{"formula": "RuLaP", "sg": "P213", "case": "Ru-99 Moessbauer spectrometry", "xc": "r2SCAN", "δ(Ru) relative to metallic Ru [mm/s]": -0.12, "nuclear quadrupole coupling constant of ruthenium [mm/s]": 0.83, "ruthenium electric field gradient (Vzz) [×10²¹ V/m²]": 10.7, "EFG asymmetry parameter η at the Ru site": 0.00}
{"formula": "Ru2NbMg", "sg": "P4/mmm", "case": "Ru-99 Moessbauer spectrometry", "xc": "r2SCAN", "δ(Ru) relative to metallic Ru [mm/s]": -0.17, "nuclear quadrupole coupling constant of ruthenium [mm/s]": -0.30, "ruthenium electric field gradient (Vzz) [×10²¹ V/m²]": -3.90, "EFG asymmetry parameter η at the Ru site": 0.00}
{"formula": "Ru4Ca3Si4", "sg": "I-43m", "case": "Ru-99 Moessbauer spectrometry", "xc": "r2SCAN", "δ(Ru) relative to metallic Ru [mm/s]": -0.26, "nuclear quadrupole coupling constant of ruthenium [mm/s]": -0.41, "ruthenium electric field gradient (Vzz) [×10²¹ V/m²]": -5.34, "EFG asymmetry parameter η at the Ru site": 0.00}
{"formula": "MnRuP", "sg": "P-62m", "case": "99Ru Mössbauer spectrum", "xc": "r2SCAN", "δ(Ru) relative to metallic Ru [mm/s]": -0.45, "nuclear quadrupole coupling constant of ruthenium [mm/s]": 0.09, "ruthenium electric field gradient (Vzz) [×10²¹ V/m²]": 1.22, "EFG asymmetry parameter η at the Ru site": 0.80}
{"formula": "Ru2TaZr", "sg": "Fm-3m", "case": "Ru-99 Moessbauer spectrometry", "xc": "r2SCAN", "δ(Ru) relative to metallic Ru [mm/s]": -0.05, "nuclear quadrupole coupling constant of ruthenium [mm/s]": 0.00}
{"formula": "RhRu3", "sg": "P63/mmc", "case": "Ru-99 Moessbauer spectrometry", "xc": "r2SCAN", "δ(Ru) relative to metallic Ru [mm/s]": -0.01, "nuclear quadrupole coupling constant of ruthenium [mm/s]": 0.05, "ruthenium electric field gradient (Vzz) [×10²¹ V/m²]": 0.60, "EFG asymmetry parameter η at the Ru site": 0.51}
{"formula": "Ag2Ru2La5", "sg": "Cmce", "case": "Ru-99 Moessbauer spectrometry", "xc": "r2SCAN", "δ(Ru) relative to metallic Ru [mm/s]": 0.14, "nuclear quadrupole coupling constant of ruthenium [mm/s]": 0.24, "ruthenium electric field gradient (Vzz) [×10²¹ V/m²]": 3.05, "EFG asymmetry parameter η at the Ru site": 0.95}
{"formula": "RuNiLaB2", "sg": "I-4m2", "case": "Ru-99 Moessbauer spectrometry", "xc": "r2SCAN", "δ(Ru) relative to metallic Ru [mm/s]": 0.04, "nuclear quadrupole coupling constant of ruthenium [mm/s]": 0.65, "ruthenium electric field gradient (Vzz) [×10²¹ V/m²]": 8.44, "EFG asymmetry parameter η at the Ru site": 0.00}
{"formula": "TlRuO3", "sg": "R-3", "case": "99Ru Mössbauer spectrum", "xc": "r2SCAN+rVV10", "δ(Ru) relative to metallic Ru [mm/s]": 0.00, "nuclear quadrupole coupling constant of ruthenium [mm/s]": 0.45, "ruthenium electric field gradient (Vzz) [×10²¹ V/m²]": 5.83, "EFG asymmetry parameter η at the Ru site": 0.00}
{"formula": "AuRuSc2C", "sg": "P4/mmm", "case": "Ru-99 Moessbauer spectrometry", "xc": "r2SCAN", "δ(Ru) relative to metallic Ru [mm/s]": -0.10, "nuclear quadrupole coupling constant of ruthenium [mm/s]": -1.94, "ruthenium electric field gradient (Vzz) [×10²¹ V/m²]": -25.1, "EFG asymmetry parameter η at the Ru site": 0.00}
{"formula": "Ru4Ca3Ge4", "sg": "I-43m", "case": "Ru-99 Moessbauer spectrometry", "xc": "r2SCAN", "δ(Ru) relative to metallic Ru [mm/s]": -0.38, "nuclear quadrupole coupling constant of ruthenium [mm/s]": -0.34, "ruthenium electric field gradient (Vzz) [×10²¹ V/m²]": -4.40, "EFG asymmetry parameter η at the Ru site": 0.00}
{"formula": "Y2RuGa8", "sg": "P4/mmm", "case": "99Ru Mössbauer spectrum", "xc": "r2SCAN", "δ(Ru) relative to metallic Ru [mm/s]": -0.34, "nuclear quadrupole coupling constant of ruthenium [mm/s]": -0.10, "ruthenium electric field gradient (Vzz) [×10²¹ V/m²]": -1.25, "EFG asymmetry parameter η at the Ru site": 0.00}
{"formula": "Ir12RuFe3", "sg": "P4/mmm", "case": "Ru-99 Moessbauer spectrometry", "xc": "r2SCAN", "δ(Ru) relative to metallic Ru [mm/s]": -0.17, "nuclear quadrupole coupling constant of ruthenium [mm/s]": -0.07, "ruthenium electric field gradient (Vzz) [×10²¹ V/m²]": -0.89, "EFG asymmetry parameter η at the Ru site": 0.51}
{"formula": "GaRuMg", "sg": "I4mm", "case": "Ru-99 Moessbauer spectrometry", "xc": "r2SCAN", "δ(Ru) relative to metallic Ru [mm/s]": -0.53, "nuclear quadrupole coupling constant of ruthenium [mm/s]": 0.28, "ruthenium electric field gradient (Vzz) [×10²¹ V/m²]": 3.62, "EFG asymmetry parameter η at the Ru site": 0.00}
{"formula": "RuMn3Nb2", "sg": "C2/m", "case": "Ru-99 Moessbauer spectrometry", "xc": "r2SCAN", "δ(Ru) relative to metallic Ru [mm/s]": 0.21, "nuclear quadrupole coupling constant of ruthenium [mm/s]": -0.09, "ruthenium electric field gradient (Vzz) [×10²¹ V/m²]": -1.14, "EFG asymmetry parameter η at the Ru site": 0.16}
{"formula": "RuAg2F6", "sg": "C2/m", "case": "Ru-99 Moessbauer spectrometry", "xc": "r2SCAN", "δ(Ru) relative to metallic Ru [mm/s]": -0.40, "nuclear quadrupole coupling constant of ruthenium [mm/s]": 1.61, "ruthenium electric field gradient (Vzz) [×10²¹ V/m²]": 20.8, "EFG asymmetry parameter η at the Ru site": 0.07}